{"compound": "Mo₂Nb", "space_group": "Fd3̄m", "method": "LDA", "volume [A^3/atom]": 17}